First-principles data

Calculations on Hg₄CdZn₃Te₈ (Cm, monoclinic) with PBEsol yield an alloy formation enthalpy from the P3m1 parent compounds CdHgTe₂ and ZnHgTe₂ of 1.388 meV/atom.

Calculations on Hg₂CdZnTe₄ (Cm, monoclinic) with PBEsol yield an alloy formation enthalpy from the P3m1 parent compounds CdHgTe₂ and ZnHgTe₂ of -1.036 meV/atom.